{"compound": "PbHfS3", "space_group": "Pnma", "method": "DFT-r2SCAN", "bulk modulus B [GPa]": 32}
{"compound": "fluoborite (BF3Mg3O3)", "method": "r2SCAN+rVV10", "bulk modulus B [GPa]": 119}